Computed values

PBE predicts that tellurium-site phosphorus (P_Te) in Mg1 Te1 (space group Cmc2_1) (under +1.5% of biaxial strain in the (10-10) plane, 1 in 16) has a substitution energy of 2.12 eV.
optB86b-vdW gives silicon-site indium (In_Si) in Ge2 Si1 Sn1 (space group R3m) (1 in 7) (remark: doubtful: it includes the strain energy of another functional's geometry) a substitution energy of -0.04 eV.
SevenNet-0 (machine-learned potential) gives Si substituting for Ga in SrLaGaO4 (space group I4mm) (1 in 5) a substitution energy of -1.69 eV.
PBE+D3(BJ) predicts that selenium-site arsenic (As_Se) (site 2 of 2) in γ-GaSe (1 in 14) has a substitution energy of 1.41 eV.